Computed values

Pb<sub>6</sub>S<sub>3</sub>SeTe<sub>2</sub> in P3m1, No. 156 by LDA => effective mass of electrons 0.22 m_e
InGaO<sub>3</sub> in R-3, No. 148, biaxially strained by -1.2% in the (0001) plane by GGA-PBE => effective mass of electrons 0.19 m_e